First-principles data

rhombohedral chromium boride (CrB3) (R-3m), keeping the ReB3 lattice | SevenNet-0 (machine-learned potential) (remark: doubtful: it relaxed to a cell whose proportions differ from the given one's by over 8%) | lowest Γ-point phonon frequency excluding acoustic modes (imaginary reported as negative): 152.1 1/cm